Computed values

At the DD-PBE0 on HSE06 geometries level, Reᵢ in diamond cubic silicon (defect charge 0, electron spin 1/2, roughly D2 local symmetry) (remark: sensitive to the k-mesh) shows a net spin on all the Re atoms of 0.25 electrons and a net spin on all the Si atoms of 0.75 electrons.